Computed values

Formula  Space group  System  Theory  Remark  Result
In₄PAsSb₂  No. 121  Mg substitutional on In, 1 of 16 replaced  DFT-HSE06  -  computed width of the largest electronic gap close to E_F 0.279 eV; computed HOMO-LUMO gap 0.000 eV
(1 1 0) rock-salt SnAs surface  -  4.0 Å thick film  DFT-r2SCAN  -  surface formation energy 0.40 J/m2
(1 0 0) BaCaZn surface  No. 129  9.6 Å thick film  DFT (LDA)  doubtful  electronic density of states near the Fermi level (within about 0.2 eV) 0.997 states/eV per atom
CaIrO₃  No. 182  -  r²SCAN+SOC  -  electronic density of states near the Fermi level (within about 0.4 eV) 0.351 states/eV per atom
V₄Rh₄Co  No. 139  -  DFT-HSE06  doubtful: it includes the strain energy of another functional's geometry  enthalpy of formation -0.29 eV atom⁻¹
LiCaSb  No. 62  Cd substitutional on Li, 1 of 8 replaced  DFT-PBEsol  -  substitutional energy 1.36 eV
Sm2BiO2  I4/mmm  (101) surface, 3.8 Å film  SevenNet-0 (machine-learned potential)  -  surface formation energy 0.74 J/m2
Ca₂Pt₂Pd₂P₃  No. 119  -  DFT-PBEsol  -  bulk elastic modulus 132 GPa
(1 0 0) BaIn₂Te₄ surface  No. 97  4.2 Å thick film  HISS  -  IP 6.16 eV
La₄PtAu₃Ge₈  No. 8  -  DFT-PBEsol  -  enthalpy of formation -0.78 eV atom⁻¹
TiTaGe  No. 139  neutral Ti vacancy defect, 30-atom supercell, elemental reference states  DFT-r2SCAN  -  energy of formation 3.53 eV
ilmenite NiTiO₃  No. 148  Sc substitutional on Ni, 12.5% Sc doping  DFT-r2SCAN  not the ground state  total spin moment m_s of the cell 13 Bohr magnetons; highest spin moment of any atom 1.632 Bohr magnetons